Calculations on double perovskite Ca₂InNbO₆ with r2SCAN yield a high-frequency dielectric constant of 4.38, an ε_ion of 22.4, a refraction index of 2.09, a birefringence magnitude of 0.027, a normal-incidence reflectance below the band gap of 0.125 and an electronic polarizability of 15.8 Å³ per formula unit.